WRhNi6 (I4/mmm), (100) surface, 5.5 Å film / GGA-PBEsol / work function φ: 4.97 eV